First-principles data

GGA-PBEsol predicts that a (001) film of TaMo (about 11 Å thick ({110} on the underlying cubic axes), with Nb for the outermost Ta) has a work function of 4.68 eV.